Computed values

| Compound | Symmetry | Case | Functional | Remark | Result |
|---|---|---|---|---|---|
| clean (-111)-oriented monoclinic HfO₂ surface | - | N atom (in C2H6N; bonded to 2 C, and to 2 Hf of the surface) of the adsorbed product of the step SiMe3(NMe2) → SiMe3* + NMe2*, coverage 0.76 per nm² | PBEsol ΔSCF on r2SCAN+rVV10 geometries | not checked against measurements; the product may have lower forms | binding-energy offset of the N 1s XPS peak from that of N bonded to 2 C and one Si in gas-phase N-(trimethylsilyl)dimethylamine -0.82 eV |
| the gas-phase dissociative electron attachment e⁻ + mmp → CH3OCH2C(CH3)2 + O⁻ | - | parent molecule: 1-methoxy-2-methyl-2-propoxyl radical | B2GP-PLYP-D3(BJ)//ωB97X-D3(BJ) | not checked against measurements | Eth (thermochemical, 0 K) 2.45 eV |
| second transition state in the aqueous cleavage of the Ge-Ge bond of GeF3-GeH3 (a cluster model of germanium) by F⁻ | - | 3 further explicit waters, etchant at 1 mol/L, associative path; at this point: Ge-O forms | ωB97M-V/SMD//B3LYP-D4 | - | Wiberg bond index of the Ge–Ge bond to the leaving group 0.90; IAO-derived charge of the germanium center 1.48 e; intrinsic atomic orbital (IAO) charge of the departing germanium 0.26 e; bond order (Wiberg) of the nascent Ge–O bond 0.13 |
| Hf₀.₅Zr₀.₅O₂:Sr (3.12 cat%) in the monoclinic P21/c phase with compensating V_O on 1.56% of sites | - | stress-free, one quasi-random Zr16Hf15SrO63 cell | HSE06 | not checked against measurements | average high-frequency dielectric constant ε∞ 4.34 |
| the reaction Mo(C6H6)(CO)2* → Mo(C6H6)(CO)* + CO* on Mo(110) | - | - | harmonic transition-state theory on optB88-vdW//rev-vdW-DF2 | the same calculation in rev-vdW-DF2 missed its lab check on barriers; the saddle has no imaginary mode on a rigid slab; the barrier may be too low, as DFT didn't follow the whole path | log10 of the forward rate constant in s⁻¹ at 200 °C 6.7; log10 of the forward rate constant in s⁻¹ at 300 °C 7.8; log10 of the forward rate constant in s⁻¹ at 400 °C 8.6 |
| the reaction CH3CCH* → CH3CC* + H* on Ru(10-15) | - | - | rev-vdW-DF2 | not checked against measurements | ΔE_rxn (species adsorbed separately) -0.54 eV |
| NiCl₂ (10-14) | - | reaction Ni* + Cl* + H2O(g) → Ni(OH)* + HCl(g) at a top Ni atom (originally bonded to 5 Cl), 1.44 nm² cell | rev-vdW-DF2//r2SCAN+rVV10 | not checked against measurements | energy of reaction for ligand uptake 0.45 eV |
| ceria (CeO₂) | - | Mo in an interstitial position | r2SCAN | - | net atomic charge of Mo from Bader analysis, defect charge state +6 2.70 e; net atomic charge of Mo from Bader analysis, defect charge state +4 2.19 e; net atomic charge of Mo from Bader analysis, defect charge state +2 1.73 e |
| TiN | No. 225 | freestanding 0.21 nm (100) film, 1 atomic layer, 300 K, current along [001] | RPBE on rescaled r2SCAN geometries | not checked against measurements | width-normalised ballistic conductance for a chemical potential shift of -0.2 eV 2.44 G₀/nm; width-normalised ballistic conductance for a chemical potential shift of -0.1 eV 2.66 G₀/nm; width-normalised ballistic conductance for a chemical potential shift of +0.1 eV 2.70 G₀/nm; width-normalised ballistic conductance for a chemical potential shift of +0.2 eV 2.66 G₀/nm |
| elementary step Sc(CH₃CH(CH₂)CH₃)I2* + H* → ScI₂* + CH₃CH(CH₃)CH₃* over Al₃Sc(111) with mixed Al/Sc termination | - | - | RPBE//rev-vdW-DF2 | the saddle is only one stage's, and another may be higher; DFT didn't follow the whole path | activation energy Ea (reference: reactants adsorbed separately) 0.71 eV |
| gas-phase ion-pair formation e⁻ + HfCpF2 → HfCpF⁺ + F⁻ + e⁻ | - | - | B2GP-PLYP-D3(BJ)//ωB97X-D3(BJ) | not checked against measurements | Eth (thermochemical, 0 K) 9.88 eV |
| CH₃NC(CH₃)NC* + O* → CH₂NC(CH₃)NC* + OH* step on the (111) surface of Rh | - | - | harmonic transition-state theory on r2SCAN+rVV10//rev-vdW-DF2 | the same calculation in rev-vdW-DF2 missed its lab check on barriers; the slab's lower magnetic state isn't used | log₁₀(k1/s⁻¹), forward step, per site with θ = 1 for each adsorbed reactant, T = 200 °C -0.1; log₁₀(k1/s⁻¹), forward step, per site with θ = 1 for each adsorbed reactant, T = 300 °C 2.1; log₁₀(k1/s⁻¹), forward step, per site with θ = 1 for each adsorbed reactant, T = 400 °C 3.6; log10 of the reverse rate coefficient in s⁻¹ per surface site at 300 °C, for unit coverages of the reacting species 2.1 |
| the gas-phase dissociation Zn(NHMe) → Zn + NHMe | - | - | B2GP-PLYP-D3(BJ)//ωB97X-D3(BJ) | not checked against measurements | bond dissociation energy at 0 K 0.68 eV |
| F-43m InAs containing 6.6×10²⁰ cm⁻³ of Ge_In defects (3.7% of In sites) | - | periodic array of neutral dopants, at the undoped r2SCAN+rVV10 lattice, no spin-orbit coupling | HSE06 on r2SCAN geometries | not checked against measurements | E(lowest split CBM level, doped) − E_CBM(undoped) -0.312 eV; fraction of conduction-band-edge spectral weight in the lowest of the split levels 79 %; energy of the second-lowest split conduction-band-edge level in the doped crystal relative to the undoped edge 0.614 eV; CB-edge spectral weight in the 2nd-lowest split level 19 % |
| amorphous 1:3:6 indium-gallium-zinc oxide | - | Ga atom (bonded to 4 O; 3.34 Å from the defect) at interstitial H (charge -1; as H on metal; nearest metals Ga at 1.6 Å, Ga at 2.3 Å, Zn at 2.6 Å, Zn at 3.1 Å and Zn at 3.3 Å) | r2SCAN | not checked against measurements; a learned potential made the glass; usually not the lowest form at this charge; without the cell's charged background, about 0.2 eV higher per unit of positive charge; with the core hole its sign may differ | initial-state gallium 1s core-electron binding energy minus its mean value in the film without defects 0.07 eV; change in the atom's initial-state Ga 1s binding energy on introducing the defect -0.21 eV |
| amorphous InGaZnO4 of low density (5.53 g/cm³) | - | O atom (bonded to 3 In and 1 Ga; 3.15 Å from the defect) at interstitial H (charge +1; as a hydroxyl; nearest metals In at 2.7 Å, In at 2.7 Å, Ga at 2.9 Å, In at 3.6 Å and Ga at 4.0 Å) | HSE06 on r2SCAN geometries | such values missed their lab check; a learned potential made the glass | nuclear quadrupole coupling constant C_Q of ¹⁷O 2.94 MHz |
| gaseous In(OMe)⁺ | - | doublet, cation of: methoxoindium | ωB97X-D3(BJ) | - | In Hirshfeld charge 0.80 e; Hirshfeld partial charge on the methoxido ligand 0.20 e; Hirshfeld spin on In 0.01; Hirshfeld ρ_spin(OCH₃) 0.99 |
| Hf substituting for one Al atom at a depth of 4.7 Å in Al(111) | - | - | RPBE on rescaled rev-vdW-DF2 geometries | the same calculation in rev-vdW-DF2 missed its lab check on pure metals | substitution energy E_sub (Hf on the Al site, elemental solid reference states) -1.07 eV |
| otherwise H-covered Si(001)-2×1 | - | band of the antisymmetric Ge-H stretch of GeH3 bonded to Ge (2 modes per cell) at the reacting site after the step GeH4(g) → GeH3* + H* (at the two atoms of one dimer (bare Ge and bare Ge)), 2.4 nm² cell | PBEsol | not checked against measurements; the product may have lower forms; rough, from few k-points | integrated IR absorption intensity per cell, summed over both in-plane polarisations 230 km/mol |
| amorphous 3:1:1 indium-gallium-zinc oxide | - | O atom (bonded to 2 In, 1 Ga and 1 Zn; 3.42 Å from the defect) at an O vacancy holding one H (charge +1; as H on metal; the missing O was bonded to 1 In and 3 Zn; nearest metals Zn at 2.0 Å, Zn at 2.1 Å, Zn at 2.4 Å, In at 2.5 Å and In at 3.0 Å) | r2SCAN | such values missed their lab check; a learned potential made the glass | nuclear quadrupole coupling constant C_Q of ¹⁷O 2.44 MHz; electric field gradient asymmetry parameter 0.19 |
| an isolated pair of neutral Fe and Sn atoms | - | lowest electronic state found, relative to the separate atoms | scalar-relativistic CCSD(T) | not checked against measurements | interaction energy at a separation of 2.2 Å -0.842 eV |
| Cr in place of Al at the 180° domain wall on (21-30) in wurtzite AlN | - | an IDB* with a kink every 2½ cells, whose step moves those kinks, charge 0, one defect per 82 Å² of wall | HSE06 on r2SCAN+rVV10 geometries | not checked against measurements | binding energy between defect and domain wall, Eb > 0 for attraction 0.231 eV; energy difference between the two domains (absolute value) 0.000 eV |
| amorphous Si₃N₄ surface with 4.3 F atoms and 4.3 NH groups per nm² | - | reaction Ru(tmm)(CO)3 → RuC7H6O3* (in which the surface's Si-N bond parts; Ru(tmm)(CO)3 = tricarbonyl(trimethylenemethane)ruthenium), 1.16 nm² cell | r2SCAN+rVV10 | this method missed its lab check on barriers; its edge-sharing tetrahedra may be unusually reactive; one patch of a glass that a learned potential made; the slab has a lower form | barrier height measured from the adsorbed state 1.99 eV; apparent activation energy relative to the separated reactants 1.31 eV |
| periodic (111) heterostructure of alternating B1-phase MgO and BeO layers | - | 2 and 1 cation planes in turn, stress-free, space group Pc | r2SCAN+rVV10 | not checked against measurements; the rock-salt cell is probably only metastable; the rock-salt cell is far from its ideal form; functionals give different space groups | mean Mg–X distance (X = bonded atom) 2.056 Å; shortest bond distance involving magnesium 1.980 Å; ECoN(Mg) 5.2; largest magnesium shift from the ideal position 0.23 Å; mean Be–X distance (X = bonded atom) 1.565 Å; shortest bond distance involving beryllium 1.496 Å |
| a free-standing (001) film of 6 cation layers cut from polar orthorhombic (Pca21) Hf0.5Zr0.5O2 | - | polar axis c, Hf and Zr in alternate planes, 1×2 cell, with 2 × (OH⁻ added on the positive face and H⁺ added on the negative face), doped with 2 La for Hf and 1 O vacancy per 53 Å² cell, dopants in the outermost cation layer at the polarization's positive face | PBEsol on r2SCAN+rVV10 geometries | not checked against measurements; includes a lasting rearrangement of the host; sensitive to the arrangement of H | dopant-induced shift in the vacuum-level step ΔE_vac (P+ surface minus P− surface) -0.34 eV |
| gas-phase reaction PH2(NEtMe) → PH + HNEtMe | - | - | ωB97M(2)//PBE0-D3(BJ) | not checked against measurements | molar enthalpy of reaction, Δ_rH_m, at 298 K 210.0 kJ/mol |
| gas-phase reaction NF2Cl → NF2 + Cl | - | - | a collision-limit estimate on PBE0-D3(BJ) | not checked against measurements | log10 of an upper bound on the high-pressure rate constant in s⁻¹ at 200 °C 1.3; log10 of an upper bound on the high-pressure rate constant in s⁻¹ at 300 °C 4.0; log10 of an upper bound on the high-pressure rate constant in s⁻¹ at 400 °C 5.8 |
| anatase TiO₂:Mg,H (1 Mg replacing Ti, 2 interstitial H, 8-formula-unit cell) | - | lowest arrangement found, stress-free, space group P1 | HSE06 on r2SCAN+rVV10 geometries | not checked against measurements | computed Eg 3.59 eV |
| monoclinic ZrO2 | P21/c | interstitial Mn, in the growth that favours it most, with chemical potentials relative to the elements of 0 eV for Mn | r2SCAN with HSE06 band edges | a lower state may be missing; not checked against measurements | defect formation energy E^f for a mid-gap Fermi level 0.33 eV |
| gaseous IrI2⁻ | - | triplet, anion of: iridium diiodide | ωB97X-D3(BJ) | - | harmonic vibrational frequency of mode 1 of 4 (ascending order) 47 cm⁻¹; harmonic vibrational frequency of mode 2 of 4 (ascending order) 47 cm⁻¹; harmonic vibrational frequency of mode 3 of 4 (ascending order) 159 cm⁻¹; harmonic vibrational frequency of mode 4 of 4 (ascending order) 218 cm⁻¹ |
| amorphous SiC:H dielectric whose H atomic fraction is 42% (represented by Si₄₀C₄₄H₆₀) | - | one triplet O2 molecule, at one cell's lowest site, centred 2.24 Å from the nearest atom of the undisturbed glass, closest contact O to H 2.32 Å | r2SCAN+rVV10 | not checked against measurements; the glass is a bond-switching model; the search can miss sites where the gas takes an electron or reacts | solution energy (relative to the free gas, negative if bound) -0.17 eV; zero-point energy correction to the solution energy 0.03 eV |
| CoSi₂ | No. 225 | freestanding 2.45 nm (111) film, 24 atomic layers, both faces Si-terminated and cut 0.77 Å above the next Co layer, 300 K, current along [1-21] | RPBE on rescaled r2SCAN geometries | not checked against measurements | ballistic conductance normalised to width 24.0 G₀/nm; Sharvin conductance per unit cross section GSh/A 0.749 ×10¹⁵ S/m²; per-area ballistic conductance ratio (G/A)/(G/A)_bulk 0.939; fraction of bulk conductivity at the same constant scattering time 0.764 |